Calculated properties

Formula	System	Theory	Remark	QCC C_Q for Zn-67 [MHz]
amorphous InGaZnO4	Zn atom (bonded to 4 O; 2.93 Å from the defect) at an O vacancy (charge 0; the missing O was bonded to 2 In and 2 Ga; nearest metals In at 1.6 Å, Ga at 2.0 Å, Ga at 2.4 Å, In at 2.6 Å and Zn at 2.9 Å)	LAK on r2SCAN geometries	such values missed their lab check; a learned potential made the glass	30.6